Calculated properties

Calculations on ScZnGe (space group P63/mmc) with r2SCAN yield a shear modulus μ of 58.9 GPa, an E of 145 GPa, a Poisson ratio of 0.23, a crystal density of 5.73 g/cm3, a bulk modulus (K) of 84.3 GPa and a universal anisotropy factor AU of 0.44.

Calculations on WRh2Pt (space group Amm2) with r2SCAN yield a shear modulus μ of 125 GPa, an E of 330 GPa, a Poisson ratio of 0.32, a crystal density of 16.8 g/cm3, a bulk modulus (K) of 308 GPa and a universal anisotropy factor AU of 0.11.

With r2SCAN, we obtain for Ba5AgAu4 (space group P4/mmm) a shear modulus μ of 14.1 GPa, an E of 37.1 GPa, a Poisson ratio of 0.32, a crystal density of 8.21 g/cm3, a bulk modulus (K) of 34.2 GPa and a universal anisotropy factor AU of 0.09.

Calculations on CoIrGe4 (space group P4/mmm) with r2SCAN yield a shear modulus μ of 34.8 GPa, an E of 96.6 GPa, a Poisson ratio of 0.39, a crystal density of 9.41 g/cm3, a bulk modulus (K) of 146 GPa and a universal anisotropy factor AU of 0.10.